Computed values

## Tb<sub>2</sub>FeCoSi<sub>2</sub> [Pmn2<sub>1</sub>]
DFT-r2SCAN results
ΔE<sub>f</sub>: -0.59 eV atom⁻¹

## Nb<sub>3</sub>Mn<sub>20</sub>C<sub>6</sub> [Fm-3m]
DFT-r2SCAN results
ΔE<sub>f</sub>: 0.04 eV atom⁻¹

## ScNb(BO<sub>3</sub>)<sub>2</sub> [R-3]
DFT-r2SCAN results
ΔE<sub>f</sub>: -2.83 eV atom⁻¹

## Ga<sub>7</sub>B<sub>3</sub> [R-3]
DFT-r2SCAN results
ΔE<sub>f</sub>: 0.06 eV atom⁻¹

## AlSn<sub>2</sub>Se<sub>5</sub>F [P2/m]
r2SCAN+rVV10 results
ΔE<sub>f</sub>: -1.02 eV atom⁻¹

## ordered Na<sub>0.5</sub>Li<sub>0.5</sub>LuN<sub>4</sub>O<sub>12</sub> [P1]
HSEsol results
ΔE<sub>f</sub>: -1.02 eV atom⁻¹

## Zn3In2O4 [P-3m1]
DFT-r2SCAN results
ΔE<sub>f</sub>: -1.42 eV atom⁻¹

## YFe2GeC [Cmcm], no spin
DFT-r2SCAN results
ΔE<sub>f</sub>: -0.25 eV atom⁻¹

## RuNb<sub>2</sub>O<sub>6</sub> [Pbcn]
r2SCAN+U results
ΔE<sub>f</sub>: -2.48 eV atom⁻¹

## MgGe<sub>2</sub>Se<sub>5</sub> [I-42d]
r2SCAN+rVV10 results
ΔE<sub>f</sub>: -0.57 eV atom⁻¹

## Sm<sub>4</sub>EuNi<sub>3</sub>C [P2<sub>1</sub>/m]
DFT-r2SCAN results
ΔE<sub>f</sub>: -0.20 eV atom⁻¹

## Zn<sub>2</sub>O(CN<sub>2</sub>) [P-4m2]
r2SCAN+rVV10 results
ΔE<sub>f</sub>: -0.65 eV atom⁻¹